DFT results

Q: What does LDA give for Zn substituting for B in Mg3BN3 [P4/mmm] (1 in 8) (remark: doubtful: a missing or small moment may come from starting with too little spin, or none)?
A: The total spin magnetic moment of the cell is 0.333 μB and the largest on-site spin moment is 0.050 μB.

Task: estimate the r²SCAN-L result for a neutral Nb vacancy in NbW3S6Se2 [P3m1] (48-atom cell, from the pure elements) (remark: doubtful: it includes the strain energy of another functional's geometry).
Answer: E_f 5.46 eV

Task: estimate the PET-OMAD-S (machine-learned potential) result for a neutral missing Hf atom (13-fold site) in Hf₆RuAl₂ [P6̄2m, hexagonal] (27-atom cell, from the pure elements).
Answer: E_f 2.77 eV

Q: What does PBEsol give for a neutral Si vacancy in Sc4Ga3Si [Pmm2] (32-atom cell, from the pure elements)?
A: The E_f is 2.83 eV.

Q: What does TM give for a Mg dopant on a Nb site (11-fold site) in Nb₅Si₃ [Fmmm, orthorhombic] (1 in 20) (remark: doubtful: it includes the strain energy of another functional's geometry)?
A: The substitution energy E_sub is 1.80 eV.

Q: What does PET-OMat-S (machine-learned potential) give for As substituting for Si in Ti5GeSi2 [Fmmm] (1 in 8)?
A: The substitution energy E_sub is -0.37 eV.

Task: estimate the MACE-MPA-0 (machine-learned potential) result for Mg₂HfTiP₃N [C2/m, monoclinic].
Answer: incompressibility 95 GPa

Q: What does HSE06 give for a neutral F vacancy in CsNa2H2F [Immm] (30-atom cell, from the pure elements) (remark: doubtful: it includes the strain energy of another functional's geometry)?
A: The E_f is 6.19 eV.

Q: What does HSE06 give for the (100) surface of FePt2Ni [I-4m2] (5.6 Å film) (remark: doubtful: it includes the strain energy of another functional's geometry)?
A: The γ_surf is 1.99 J m⁻².

Task: estimate the MACE-MPA-0 (machine-learned potential) result for the (001) surface plane of RhAu₈ [I4/mmm, tetragonal] (4.1 Å film).
Answer: γ_surf 1.01 J m⁻²

Q: What does MS-PBEl give for Cr₂Pt₆B [Fm3̄m, cubic] (remark: doubtful)?
A: The DOS within ~0.2 eV of E_F is 0.779 states/eV per atom.

Task: estimate the GW (G₀W₀@PBEsol) result for the (110) surface plane of B₂CS [I4̄2d, tetragonal] (7.3 Å film).
Answer: calculated band gap E_g 1.76 eV

Task: estimate the r²SCAN+D3(BJ) result for Br₄I₃Cl [Imm2, orthorhombic].
Answer: formation enthalpy -0.33 eV atom⁻¹

Task: estimate the r2SCAN result for neutral Si on the Ge site (next to 2 Ge and 2 Sn) in Sn₅Ge₅Si₂ [Cm, monoclinic] (36-atom cell).
Answer: DOS within ~0.4 eV of E_F 0.063 states/eV per atom

Task: estimate the PBEsol result for CdHgSnSiP₄ [Ama2, orthorhombic].
Answer: formation enthalpy -0.05 eV atom⁻¹

Task: estimate the PBEsol+SOC result for a C dopant on a N site (6-fold site) in Ba₂VN₃ [Cmcm, orthorhombic] (1 in 18).
Answer: total spin magnetic moment of the cell 0.999 μB, largest on-site spin moment 0.229 μB and maximum magnitude of the site-projected orbital moment 0.000 μB

Task: estimate the HSE12s+SOC result for a film, in (101̄0) orientation, of Ca₂YGa₆ (about 13 Å thick ({11-20} on the underlying hexagonal axes), with Sr for the outermost Ca).
Answer: DOS within ~0.2 eV of E_F 0.427 states/eV per atom

Q: What does r2SCAN give for the (112̄0) surface plane of RbCoBiCl₆ [P312, trigonal] (10.0 Å film)?
A: The VBM depth below vacuum is 6.02 eV.

Q: What does PBEsol give for a Br dopant on a Se site (next to 6 Pb) in PbSnSe₂ [R3̄m, rhombohedral] (1 in 16)?
A: The calculated ε(lowest unoccupied) − ε(highest occupied) is 0.000 eV.

Q: What does r2SCAN give for ordered Zr₂.₅Ti₀.₅Sn [Pm, monoclinic]?
A: The mean nearest-neighbour (NN) distance of titanium for a coordination number of 12 is 3.124 Å and the mean nearest-neighbour (NN) distance of zirconium for a coordination number of 12 is 3.147 Å.

Q: What does rMS-RPBEl give for the (010) surface plane of Ge₂Sb₂SeTe₄ [Cm, monoclinic] (11.8 Å film)?
A: The E_vac − E_CBM is 3.81 eV.

Q: What does PET-OMat-S (machine-learned potential) give for Fe3S4 [P63/m]?
A: The formation enthalpy is -0.33 eV atom⁻¹.

Q: What does optB88-vdW give for a Pb dopant on an In site (site 2 of 2) in Sc₁₂ZnIn₃ [P4/mmm, tetragonal] (1 in 6) (remark: doubtful: it includes the strain energy of another functional's geometry)?
A: The substitution energy E_sub is 0.00 eV.

Q: What does MACE-MPA-0 (machine-learned potential) give for the (110) surface plane of Ti₄TaAl₅ [P4/mmm, tetragonal] (7.9 Å film)?
A: The γ_surf is 1.69 J m⁻².